Calculated properties

Formula & Symmetry & Case & Method & Remark & Result \\
\hline
wurtzite-type Al$_{0.67}$Sc$_{0.33}$N with gallium substituted on 16.7% of the cation sites & - & (0001) film, in-plane biaxial strain +3%, a single quasi-random Al$_{24}$Sc$_{16}$Ga$_{8}$N$_{48}$ configuration & PBEsol & not checked against measurements & static dielectric constant in the c-plane, strain-clamped 10.89; static k value along c at fixed strain 17.86 \\
bare W(110) versus 4H-SiC(0001), with one OH on each top Si atom & - & initial uptake of tetrakis(dimethylamido)hafnium after the inhibitor aniline (100 Pa; a layer with a one-molecule gap in each cell wherever it stays), 10 Pa precursor partial pressure & transition-state theory on optB88-vdW//r²SCAN+rVV10 (no better than guessing on published processes) & r2SCAN+rVV10 missed its lab check on sticking probabilities; first steps on ideal surfaces, not a film's selectivity; this approach missed its lab check on selectivity; uptake on W(110) may be too high; uptake on hydroxylated SiC may be too high & lg of the uptake rate on W(110) relative to that on hydroxylated SiC, at 150 °C 0.0; lg of the uptake rate on W(110) relative to that on hydroxylated SiC, at 250 °C 0.0; lg of the uptake rate on W(110) relative to that on hydroxylated SiC, at 350 °C 1.0 \\
amorphous InGaZnO4 & - & Zn atom (neighbours O at 1.95, 1.99, 2.05 and 2.13 Å; H at 1.69 Å; nearest metal Ga at 2.89 Å; 1.69 Å from the defect) at interstitial H (charge -1; as H on metal; nearest metals Zn at 1.7 Å, In at 1.8 Å, Ga at 2.9 Å, Zn at 3.0 Å and In at 3.2 Å) & r2SCAN & not checked against measurements; a learned potential made the glass; usually not the lowest form at this charge; includes a lasting rearrangement of the glass; without the cell's charged background, about 0.2 eV higher per unit of positive charge; with the core hole its sign may differ & ΔE$_{B}$(Zn 1s, initial state) with respect to the pristine-film Zn average -0.24 eV; ΔE$_{B}$(Zn 1s, initial state) with respect to the same site in the defect-free cell -0.34 eV \\
F-terminated m-HfO$_{2}$($\bar{1}$11) (18.3 F nm⁻²) & - & reaction Hf* + F* + SiH4(g) → HfH* + SiH3F(g) at a top Hf atom (originally bonded to already come out onto the surface, 6.3 Å from its site, and has 6 F), rebuilt surface structure, A$_{cell}$ = 1.31 nm² & HSE06-D3(BJ)//r²SCAN+rVV10 & not checked against measurements; the surface has many rebuilt forms, and lower ones may exist; the surface is metastable, as it has a lower form & ΔE of ligand uptake 1.09 eV \\
diamond cubic Si & Fd-3m & Al on Si's site next to B on Si's site, in its lowest form at each charge & r2SCAN & - & (0/-1) charge transition level above the VBM 0.01 eV; shift per unit pressure of the (0/-1) defect level measured from the valence band edge, E$_{T}$ − E$_{V}$ -4 meV/GPa; pressure coefficient of E$_{C}$ − ε(0/-1) -14 meV/GPa \\
CH$_{2}$C(C)O* dissociation into CH$_{2}$CO* and C* on Rh(111) & - & - & rev-vdW-DF2 & this method missed its lab check & energy barrier for the surface reaction from the adsorbed initial state 0.55 eV \\
bond scission of adsorbed CF$_{3}$C(O)CC(O)O that gives CF$_{2}$C(O)CC(O)O* and F* on copper (111) & - & - & RPBE//rev-vdW-DF2 & not checked against measurements & reaction energy at infinite separation of the adsorbed species 0.80 eV \\
Gd-substituted polar orthorhombic HfO$_{2}$ with Gd on 12.5% of cation sites and 3.12% of the O sites vacant to compensate it & - & fully relaxed, one Hf$_{28}$Gd$_{4}$O$_{62}$ SQS, uniform switching through the tetragonal P4_2/nmc structure & HSE06 on r²SCAN+rVV10 geometries & not checked against measurements & polarization reversal barrier 40.7 meV per formula unit \\